Calculated properties

CaGeTe2 in C2/m by rev-vdW-DF2 -> cell volume per atom 30.4 A^3/atom
Zr3Mo in Cmmm by r2SCAN -> cell volume per atom 20.7 A^3/atom
rhombohedral Mg3Se4Zn in No. 166 by PBEsol -> single-crystal elastic constant C13 39.63 GPa, single-crystal elastic constant C33 127.7 GPa, single-crystal elastic constant C44 40.65 GPa, VRH Poisson's ratio 0.252, longitudinal sound velocity vl (polycrystalline) 5.088 km s⁻¹, speed of sound (shear waves, polycrystal) 2.929 km s⁻¹
tetragonal C4Fe4LaSr3 in No. 107 by MACE-MPA-0 (machine-learned potential) -> lowest zone-center optical phonon frequency (negative if imaginary) 55.75 cm^-1